- LiAu6Cd [P4/mmm, tetragonal]: AM05 average DOS within approximately ±0.2 eV of the Fermi level 0.297 states/eV per atom